Relaxed structures from a DFT study of an N vacancy near the interface of SiO2 on the polar faces of Al0.25Ga0.75N

They can include metastable forms and reference structures, such as a clean host or a free molecule. Learned potentials proposed many of the starting structures, and made any amorphous part.

A periodic cell (Al40Ga118H12N149O146Si66, charge +1), relaxed in HSE06:
531
Lattice="11.0371 11.4701 0 -11.9201 11.4701 0 0.8757 -0.6175 24.9292" pbc="T T T"
N -9.141 8.856 0.449
N -2.975 7.179 0.471
N 4.663 10.968 0.541
N -3.302 18.666 0.514
N 5.514 7.86 0.641
N -6.829 11.113 0.602
N -2.07 4.15 0.685
N 0.191 6.474 0.703
N -6.043 7.946 0.681
N -2.477 15.609 0.676
N 5.806 16.334 0.727
N -5.65 16.425 0.747
N 2.885 17.168 0.7
N -0.222 17.905 0.711
N 3.273 5.789 0.835
N 7.827 10.313 0.843
N 0.634 14.82 0.821
N -1.083 1.135 0.935
N 1.054 3.415 0.868
N -0.633 9.543 0.906
N -3.667 10.31 0.87
N 1.476 11.787 0.885
N -10.006 11.915 0.883
N -1.49 12.573 0.932
N 6.792 13.334 0.853
N -4.658 13.395 0.859
N -1.116 21.046 0.856
Ga 4.152 9.219 1.022
N 3.716 14.095 0.953
N -7.753 14.209 0.971
Ga -3.449 5.402 1.241
Ga -7.353 9.328 1.214
Ga -0.323 4.713 1.346
Ga -1.182 7.711 1.268
Ga -4.249 8.504 1.315
Ga 7.301 8.503 1.324
Al -10.379 10.085 1.293
Ga 3.337 12.239 1.336
Ga -8.146 12.354 1.34
Ga -0.712 16.149 1.328
Ga -3.816 16.88 1.269
Ga 1.535 18.501 1.265
Ga -1.523 19.191 1.28
Ga -2.462 2.382 1.41
Al 5.031 6.186 1.444
Al 9.528 10.858 1.45
Ga 6.367 11.518 1.35
Ga -5.092 11.566 1.366
Ga -2.848 13.843 1.407
Ga 2.389 15.412 1.411
Al 4.602 17.637 1.357
Al 0.61 1.67 1.476
Ga 2.798 3.988 1.463
Ga 1.875 7.016 1.54
Al 1.097 10.045 1.533
Al -1.95 10.828 1.453
Al 0.212 13.081 1.46
Ga 5.482 14.614 1.495
Ga -5.967 14.668 1.489
N 2.494 8.827 1.697
N -3.443 5.44 3.232
N -1.215 7.712 3.245
N -7.351 9.239 3.215
N -10.345 9.993 3.206
N -3.857 16.927 3.239
N -1.599 19.196 3.234
N 0.642 1.651 3.333
N -0.322 4.675 3.29
N 5.01 6.267 3.324
N -4.315 8.484 3.261
N 7.203 8.477 3.258
N -2.057 10.802 3.323
N 9.473 10.791 3.315
N 6.344 11.53 3.293
N -5.138 11.579 3.306
N 3.32 12.236 3.302
N -8.173 12.342 3.299
N 0.212 13.123 3.321
N -2.917 13.876 3.344
N 8.532 13.857 3.347
N 2.399 15.443 3.346
N -0.72 16.163 3.272
N 4.583 17.683 3.261
N 1.566 18.481 3.25
N 2.831 3.996 3.387
N 0.967 10.068 3.409
N -5.983 14.705 3.4
N 5.48 14.654 3.403
N 1.906 6.9 3.475
Al 2.286 8.753 3.752
Ga -2.097 4.191 3.928
Ga -2.98 7.21 3.908
Al -6.047 7.984 3.862
Al -9.067 8.76 3.883
Ga -3.827 10.28 3.925
Ga 7.691 10.281 3.925
Ga 4.604 10.857 3.939
Ga -6.891 11.028 3.925
Ga -9.949 11.809 3.889
Ga -1.571 12.589 3.937
Ga 9.897 12.596 3.937
Ga 3.706 14.075 3.943
Ga 0.615 14.908 3.944
Ga -2.492 15.675 3.926
Al 5.883 16.431 3.914
Al -5.57 16.462 3.946
Al 2.847 17.203 3.9
Ga -0.234 17.945 3.883
Ga -3.354 18.689 3.912
Ga -1.101 20.98 3.879
Ga 1.038 3.444 3.965
Al 3.268 5.728 4.001
Ga 0.097 6.442 3.977
Al 5.501 8.01 3.961
Ga -0.774 9.503 3.953
Ga 1.517 11.826 3.956
Ga 6.768 13.317 3.97
Ga -4.685 13.358 3.971
Ga -7.769 14.134 3.961
N -6.057 8.022 5.773
N 5.452 8.014 5.831
N 2.422 8.739 5.764
N -9.966 11.814 5.828
N -5.569 16.445 5.828
N 5.891 16.433 5.808
N 2.807 17.218 5.801
N -0.233 17.919 5.849
N 1.979 20.208 5.807
N -1.123 20.984 5.818
N 1.005 3.447 5.891
N -2.035 4.205 5.874
N 3.266 5.739 5.875
N 0.158 6.44 5.919
N -2.963 7.237 5.857
N -0.73 9.5 5.877
N -3.854 10.309 5.88
N 7.645 10.305 5.876
N -6.869 11.01 5.885
N 4.62 11.004 5.913
N 1.512 11.83 5.877
N -1.586 12.582 5.869
N 9.892 12.582 5.867
N -4.713 13.315 5.902
N 6.761 13.298 5.901
N -7.784 14.122 5.895
N 3.686 14.108 5.879
N 0.568 14.915 5.873
N -2.458 15.686 5.868
N -3.37 18.716 5.854
Al 1.934 6.985 6.405
Al 4.144 9.249 6.443
Al -7.322 9.252 6.449
Ga 1.066 10.024 6.436
Al 1.509 18.448 6.42
Ga 0.628 1.622 6.48
Ga 2.792 3.947 6.485
Al -0.299 4.681 6.486
Ga -3.398 5.454 6.522
Ga 5.037 6.235 6.544
Ga -1.196 7.736 6.508
Ga -4.303 8.506 6.503
Ga 7.211 8.51 6.527
Ga -2.052 10.788 6.478
Ga 9.452 10.781 6.455
Al -5.145 11.561 6.487
Al 6.339 11.55 6.494
Ga -8.205 12.313 6.485
Ga 3.282 12.305 6.495
Ga 0.184 13.101 6.495
Ga -2.92 13.869 6.461
Ga 8.546 13.86 6.461
Ga 5.465 14.649 6.485
Ga -6.004 14.658 6.503
Ga 2.356 15.422 6.45
Al -0.716 16.166 6.458
Ga -3.814 16.933 6.529
Ga 4.581 17.712 6.496
Ga -1.588 19.213 6.466
Ga 0.637 21.503 6.46
N 1.935 6.957 8.316
N -0.724 16.136 8.339
N 1.503 18.429 8.321
N 0.659 1.574 8.42
N 2.817 3.912 8.411
N -0.292 4.653 8.36
N -1.206 7.765 8.439
N -7.288 9.23 8.361
N 4.188 9.223 8.359
N -10.398 10.092 8.42
N 1.071 10.089 8.409
N -2.039 10.773 8.404
N 9.454 10.765 8.386
N -5.151 11.58 8.38
N 6.334 11.572 8.386
N -8.237 12.355 8.436
N 3.243 12.351 8.445
N 0.212 13.051 8.43
N 8.544 13.85 8.377
N -2.932 13.858 8.376
N 5.432 14.694 8.437
N 2.379 15.386 8.384
N -1.626 19.239 8.408
N -3.438 5.438 8.472
N -6.408 6.243 8.488
N 5.077 6.24 8.518
N -4.339 8.48 8.464
N 7.154 8.479 8.476
N -6.043 14.7 8.451
N -3.87 16.913 8.476
Ga 0.125 6.457 8.939
Ga 2.386 8.757 8.898
Al -7.792 14.145 8.95
Al 3.683 14.144 8.937
Ga -0.307 17.93 8.941
Ga 1.954 20.228 8.912
Ga -2.061 4.159 9.029
Ga 3.283 5.686 9.031
Ga -3.816 10.28 9.009
Ga 7.675 10.283 9.008
Ga -6.906 11.039 9.022
Ga 4.572 11.031 9.017
Al -9.954 11.838 9.046
Al 1.519 11.831 9.04
Ga -1.605 12.574 8.985
Ga 9.877 12.57 8.976
Ga -4.699 13.379 9.025
Ga 6.774 13.376 9.022
Ga 0.603 14.86 9.044
Ga -2.49 15.634 9.026
Ga 2.847 17.15 9.027
Ga 1.039 3.384 9.053
Ga -2.966 7.234 9.117
Al -6.048 8.003 9.15
Ga -0.693 9.538 9.079
Al 5.884 16.418 9.135
Ga -3.387 18.706 9.114
Ga -1.128 21.005 9.077
Al 5.433 8.007 9.153
Al -5.585 16.42 9.154
N 2.367 8.682 10.822
N -7.824 14.193 10.784
N 3.648 14.196 10.77
N 1.927 20.156 10.846
N -2.042 4.102 10.936
N 0.163 6.483 10.862
N -3.779 10.288 10.923
N 7.707 10.291 10.919
N -1.616 12.586 10.883
N 9.866 12.585 10.876
N -2.478 15.575 10.935
N -0.274 17.954 10.864
N 0.998 3.306 10.995
N 3.212 5.724 11.013
N -6.939 11.02 11.005
N 4.535 11.016 11.009
N 1.55 11.849 10.992
N -9.922 11.855 10.995
N -4.655 13.383 10.97
N 6.818 13.383 10.966
N 0.558 14.777 10.987
N 2.771 17.191 11.007
N -3.371 18.707 11.049
N -2.943 7.237 11.052
N -6.13 8.074 11.139
N 5.353 8.078 11.137
N -0.645 9.577 11.075
N -5.598 16.403 11.113
N 5.875 16.401 11.095
N -1.083 21.047 11.074
Al 1.882 6.953 11.158
Al 1.446 18.421 11.17
Ga -0.277 4.673 11.528
Ga -2.039 10.828 11.543
Ga 9.444 10.831 11.54
Ga -5.12 11.583 11.515
Ga 6.356 11.58 11.507
Ga -8.112 12.462 11.481
Ga 3.356 12.463 11.462
Ga -0.713 16.141 11.53
Al 0.554 1.536 11.558
Ga 2.757 3.894 11.648
Al -7.525 9.331 11.649
Al 3.943 9.324 11.631
Ga -10.293 10.047 11.555
Ga 1.184 10.035 11.565
Al 0.112 13.004 11.557
Al -2.89 13.838 11.555
Al 8.585 13.836 11.55
Ga -6.088 14.55 11.578
Ga 5.383 14.552 11.569
Ga 2.316 15.361 11.649
Ga -3.317 5.404 11.666
Ga -1.14 7.735 11.733
Ga -4.256 8.538 11.685
Ga 7.229 8.538 11.673
Ga -3.75 16.875 11.673
Ga -1.576 19.205 11.742
Ga 4.976 6.223 11.806
Ga 4.534 17.684 11.801
O -6.811 13.465 13.028
O 4.641 13.487 13.02
O -8.759 9.723 13.1
O 2.638 9.674 13.071
O 0.239 0.94 13.169
H 2.817 3.805 13.171
O -0.208 12.415 13.172
O -2.605 13.604 13.246
O 8.878 13.602 13.239
H 2.372 15.268 13.173
O -0.104 5.168 13.259
H -0.935 7.854 13.252
O -4.997 11.39 13.283
O 6.503 11.391 13.273
O -0.547 16.62 13.264
H -1.364 19.32 13.261
O -2.792 5.257 13.381
O 7.552 8.91 13.435
O -3.233 16.721 13.391
O -3.955 8.915 13.451
O 4.96 6.121 13.64
O 4.512 17.523 13.63
O -2.404 11.043 13.716
O 9.089 11.041 13.725
Si -1.623 12.549 13.95
Si 9.862 12.553 13.947
Si -3.986 10.409 14.027
Si 7.509 10.401 14.014
Si -1.405 5.258 14.189
Si -1.844 16.7 14.199
Si -6.712 13.742 14.638
Si 4.771 13.784 14.621
Si -8.474 9.27 14.682
Si 2.957 9.305 14.668
O 2.814 19.159 14.665
O 3.278 7.739 14.766
O 4.316 10.144 14.829
O -5.553 14.888 14.819
O 5.933 14.933 14.755
Si 4.142 6.381 15.001
O -7.099 10.034 14.97
Si 3.681 17.819 14.977
O -8.203 14.172 15.093
O -1.312 4.023 15.22
O 3.008 5.234 15.239
O -1.414 6.574 15.171
O 3.297 14.187 15.152
O -1.756 15.462 15.227
O -1.843 18.004 15.196
O 2.547 16.686 15.264
O -0.841 1.471 15.477
O -4.561 10.479 15.547
O 6.894 10.45 15.521
O 5.229 12.533 15.514
O -1.292 12.92 15.485
O -6.318 12.486 15.558
O 1.159 3.249 15.674
O 1.769 9.613 15.725
O 0.719 14.686 15.692
Si 2.698 3.741 15.785
O -9.635 9.557 15.771
Si 5.361 10.954 15.756
Si 2.247 15.203 15.839
O -3.749 5.602 15.892
Si -6.098 10.923 15.867
O -4.18 17.029 15.932
Si -0.405 2.965 15.996
Si -0.847 14.409 16.009
Si -4.805 15.518 16.117
Si 6.676 15.555 16.059
O -6.456 6.56 16.349
Si -2.562 6.682 16.283
Si -2.995 18.116 16.302
O 5.057 6.541 16.373
O 8.588 8.239 16.511
O -2.913 8.266 16.524
O -0.711 9.766 16.557
O -1.039 21.071 16.619
O 7.701 14.493 16.716
O -3.778 14.455 16.772
Si 0.809 9.422 17.034
O 5.486 15.723 17.15
Si 0.495 20.836 17.111
O 4.846 10.616 17.236
O -5.979 15.71 17.22
O 3.035 3.737 17.345
Si -2.112 9.433 17.326
Si 9.433 9.366 17.323
O -6.545 10.612 17.383
O 2.522 15.228 17.413
O -0.85 3.064 17.562
O 8.601 10.736 17.588
O -1.283 14.518 17.577
Si 5.577 5.734 17.715
O -2.037 6.187 17.733
O 0.811 7.903 17.661
O -3.011 10.745 17.659
Si 5.133 17.212 17.67
O -2.48 17.66 17.771
O 0.649 19.38 17.852
Si -2.406 2.971 18.051
Si -2.829 14.423 18.096
O -10.1 10.506 18.193
O 1.303 10.494 18.171
O -4.581 6.268 18.494
O 6.899 6.244 18.573
Si 3.053 4.616 18.674
O 1.718 5.533 18.734
O 4.338 5.609 18.745
O 3.948 17.061 18.748
O -1.634 8.957 18.804
Si 4.906 11.075 18.768
O 8.446 13.054 18.839
Si 2.683 16.048 18.771
O -2.106 20.355 18.827
Si -3.069 5.771 18.909
Si -6.58 11.126 18.91
Si 8.005 11.516 18.899
O -2.99 13.054 18.915
Si 1.224 7.051 18.999
Si -3.506 11.539 19.001
O 4.026 12.411 19.02
O -7.515 12.451 19.048
O 1.397 17.01 18.989
Si -3.489 17.231 18.959
O -2.899 4.161 19.05
O 6.426 11.443 19.069
O -3.32 15.622 19.086
O -5.08 11.564 19.242
Si 0.981 18.551 19.227
O 2.521 7.859 19.509
O 4.41 9.769 19.601
Si -10.32 11.076 19.702
Si 1.164 11.072 19.693
O 3.202 3.469 19.794
O 1.984 1.163 19.866
O -7.053 9.88 19.856
O 1.65 12.593 19.921
O 2.918 14.873 19.85
O 2.217 19.32 19.932
Si -8.487 13.355 19.997
O 0.054 6.896 20.137
Si 9.878 9.835 20.143
O 11.107 10.866 20.123
Si 3.123 13.286 20.056
Si -1.574 9.849 20.16
O 8.576 10.766 20.222
O -0.359 10.907 20.167
O -0.298 18.441 20.236
O -2.598 6.495 20.268
Si 3.188 9.046 20.345
O -2.894 10.754 20.283
O -2.96 17.913 20.333
Si -8.244 9.154 20.687
O 2.069 10.161 20.682
O -9.429 10.252 20.769
Si -1.3 7.123 21.003
Si -1.68 18.623 21.028
O -1.436 8.713 21.281
O -1.931 20.2 21.3
O 3.886 13.215 21.477
O -7.805 13.342 21.453
O 3.577 8.356 21.754
O 5.336 11.078 22.077
O -7.849 8.71 22.204
O -5.875 11.658 22.252
O -1.399 6.465 22.523
Si 4.823 12.516 22.575
Si -6.799 12.903 22.598
O -1.622 18.014 22.575
O 1.332 7.286 22.947
Si 2.702 8.1 23.069
O 5.989 8.338 23.116
O -5.399 8.736 23.218
O 4.936 15.668 23.201
O 0.007 4.251 23.293
O 6.001 13.36 23.304
O -6.012 14.18 23.258
O -3.088 15.348 23.317
O -0.415 15.782 23.303
O 2.35 16.193 23.322
O 1.157 18.813 23.269
O -1.283 1.9 23.396
O -2.701 4.088 23.379
O 2.805 4.774 23.363
O -4.093 6.296 23.375
Ga 6.026 10.149 23.436
O 1.213 11.912 23.387
O -1.483 13.337 23.372
O -4.192 17.609 23.389
O 1.563 0.898 23.523
O 5.484 5.598 23.462
Ga -5.42 10.498 23.548
O 7.722 10.776 23.519
O 4.256 18.107 23.532
Ga 1.138 5.593 23.647
O -2.789 8.34 23.557
O 8.712 8.317 23.58
O 10.349 10.354 23.621
O -3.646 10.939 23.621
Si 2.303 19.879 23.552
Si -2.53 6.757 23.651
O -9.409 9.903 23.692
O -1.09 10.252 23.684
O -7.789 12.212 23.746
Ga 6.576 15.135 23.695
Ga -4.83 15.508 23.741
Ga 0.798 17.064 23.678
Si -2.719 18.272 23.716
Si -1.277 3.447 23.801
Si 6.381 6.99 23.806
Si -5.321 7.296 23.831
O 2.538 9.543 23.811
O 3.758 12.021 23.766
Si -1.626 14.868 23.787
Si 3.801 16.561 23.826
Ga -0.175 0.597 23.89
Ga -0.514 11.948 23.885
Si -2.586 9.84 24.038
Si 8.895 9.848 24.011
Si 3.956 5.567 24.078
O 3.646 7.188 24.083
Si 2.428 11.161 24.058
Si -9.177 11.455 24.06
H 1.55 14.214 24.728
H 1.961 2.77 24.774
H 0.229 9.02 24.816
H -3.759 12.728 24.767
H 7.621 12.697 24.759
H -0.284 20.51 24.766
H 4.673 13.49 24.868
H -6.817 13.68 24.888
